{"formula": "interstitial N in the Mo(111) subsurface", "case": "weakest-bound N at 5.8 atoms/nm² (3/cell), most stable site at 2.15–4.3 Å depth, others still adsorbed", "xc": "rev-vdW-DF2", "remark": "this method missed its lab check on pure metals", "energy relative to adsorbed N [eV]": 1.44}
{"formula": "tetragonal MoSi₂(110) (Mo/Si-terminated) with N in a subsurface interstitial site", "case": "weakest-bound N at 9.3 atoms/nm² (5/cell), most stable site at 2.15–4.3 Å depth, others still adsorbed", "xc": "rev-vdW-DF2", "remark": "this method missed its lab check on pure metals; the layer reconstructs the surface, and other reconstructions may be lower; reference state: metastable, as a structure with another adatom moved lies lower", "energy relative to adsorbed N [eV]": 1.86}
{"formula": "interstitial N in the subsurface of Sc-terminated ScSi(010)", "case": "axes c < a < b, the most weakly bound atom of an adsorbed layer of 5.2 N atoms/nm² (3 per cell), with the others left on the surface, most stable site 2.15 to 4.3 Å deep", "xc": "rev-vdW-DF2", "remark": "this method missed its lab check on pure metals", "energy relative to adsorbed N [eV]": -0.22}
{"formula": "atomic nitrogen occupying a subsurface interstice of nickel/silicon-terminated NiSi(010)", "case": "b shortest, c longest (b < a < c), N layer of 10.4 nm⁻², 6 per cell, least tightly bound atom in the most stable site at depth ≤ 2.15 Å, with the others still on the surface", "xc": "RPBE on rescaled rev-vdW-DF2 geometries", "remark": "the same calculation in rev-vdW-DF2 missed its lab check on pure metals; a host atom moved far off its site; metastable, as a structure with a displaced host atom lies lower", "energy relative to adsorbed N [eV]": 0.97}